r2SCAN+D3(BJ) gives AlInO3 [Cm, no. 8] (remark: doubtful: it includes the strain energy of another functional's geometry) a formation energy of -2.5 eV/atom.
HSE06@PBE predicts that SnGe3F8 [C2] has a calculated band gap of 4.7 eV.
GGA-PBE predicts that the (010) face of zirconium diphosphide [Pnma, no. 62] (7.0 Å film) has a work function of 4.4 eV.
GGA-PBE gives a (11-20)-cut slab of tantalum(IV) carbide (about 11 Å thick) a density of states within about 0.2 eV of the Fermi level of 0.599 states/eV per atom.